Computed values

When ScHfRuCo in F$\bar{4}$3m is calculated with r2SCAN+rVV10, the volume is 15.7 Å^3/atom. We ran LDA on CaZnO$_{2}$ in P4/mmm and found that its volume is 11.3 Å^3/atom.